Calculated properties

HSE06 hybrid DFT gives a V<sub>Ga</sub>-S<sub>N</sub> pair in GaN (charge 0, spin 1, about C1 symmetry, nucleus: S with 3 Ga at 2.25 to 2.29 Å, part of the defect, 3.07 Å from the atom with the most spin) (remark: the isotropic part lacks core polarization) an isotropic hyperfine parameter a for ³³S of 18.1 MHz and a b(³³S) [A∥ = a + 2b] of 2.26 MHz.

r²SCAN on HSE06 geometries predicts that a S<sub>C</sub>-B<sub>Si</sub> pair in 4H-SiC (space group P6<sub>3</sub>mc) (4H polytype, charge 0, spin 1/2, on the hexagonal site of C and the hexagonal site of Si, about Cs symmetry, nucleus: S with 1 B at 2.09 Å and 3 Si at 2.18 to 2.23 Å, part of the defect, 2.23 Å from the atom with the most spin) (remark: the cell is far too small for this state; sensitive to the k-mesh; the isotropic part lacks core polarization) has an isotropic hyperfine parameter a for ³³S of 49.3 MHz and a b(³³S) [A∥ = a + 2b] of 1.66 MHz.

DD-PBE0 on HSE06 geometries gives a S<sub>Si</sub>-Pt<sub>Si</sub> pair in Si (charge 0, spin 1, about C3v symmetry, nucleus: S with 3 Si at 2.32 Å and 1 Pt at 2.42 Å, part of the defect, 2.42 Å from the atom with the most spin) (remark: the ground state is unsure; sensitive to the k-mesh; rough, as it's sensitive to the k-mesh; the isotropic part lacks core polarization) an isotropic hyperfine parameter a for ³³S of -3.92 MHz and a b(³³S) [A∥ = a + 2b] of -0.55 MHz.

r²SCAN on HSE06 geometries gives a S<sub>P</sub>-O<sub>P</sub> pair in GaP (charge +1, spin 1/2, about Cs symmetry, nucleus: S with 4 Ga at 2.42 to 2.46 Å, part of the defect, 2.46 Å from the atom with the most spin) (remark: this charge is never the stable one; the isotropic part lacks core polarization) an isotropic hyperfine parameter a for ³³S of 27.8 MHz and a b(³³S) [A∥ = a + 2b] of 4.18 MHz.